At the r2SCAN+rVV10 level, monoclinic Ta2NiTe6 in C2/m shows an unscreened Drude plasma energy of 1.82 eV, a lowest bare plasma energy over all polarisations of 0.56 eV, an energy of the lowest plasmon mode of 18.14 eV, a solar absorptance at zero transmittance of 59 %, a luminous transmittance of a 10 nm thick film of 37 % and an energy width ΔE of the hyperbolic window of 0.02 eV.

At the r²SCAN level, tetragonal Sr4YMg5 in P4/mmm shows a principal component of the electric field gradient at the yttrium site of 4.84 ×10²¹ V/m² and an asymmetry parameter of the electric field gradient at Y of 0.00.

At the r²SCAN level, Li12Mg3Si4 in I-43d shows a first-neighbor distance r(Li–Li) of 2.63 Å, a shortest Li–Si distance of 2.65 Å and a shortest Li–Mg distance of 2.78 Å.

According to r2SCAN+rVV10, monoclinic K2TeI4Cl2 in C2/m has a VBM-referenced center of mass of the occupied I 5p partial DOS of -1.37 eV, a number of electrons in occupied 3p states per Cl atom of 5.5 and a VBM-referenced center of mass of the occupied Cl 3p partial DOS of -2.43 eV.